First-principles data

At the PBEsol on HSE06 geometries level, an Al-on-Zr substitution next to a Ta-on-Hf substitution in HfZrO4 [No. 7] (polar orthorhombic phase, Hf and Zr in alternate (001) planes, charge +1, spin 1/2, about C1 symmetry, nucleus: Ta with 7 O at 1.93 to 2.22 Å, part of the defect, 3.25 Å from the atom with the most spin) (remark: transition-metal guests' couplings missed their lab check; a lower, rearranged state exists; the PAW potential made test molecules' isotropic parts too large; the isotropic part lacks core polarization) shows an A_iso(¹⁸¹Ta) of -5.78 MHz.
At the PBEsol on HSE06 geometries level, Ta on Zr's site next to interstitial H in monoclinic ZrO2 [P21/c] (charge +1, spin 1/2, about C1 symmetry, nucleus: Ta with 7 O at 2.06 to 2.20 Å and 1 H at 2.36 Å, part of the defect and with the most spin) (remark: transition-metal guests' couplings missed their lab check; this charge is never the stable one; much of the isotropic part may be the PAW potential's error; the PAW potential made test molecules' isotropic parts too large; the orbital term is left out, and may be large; the isotropic part lacks core polarization) shows an A_iso(¹⁸¹Ta) of -235 MHz.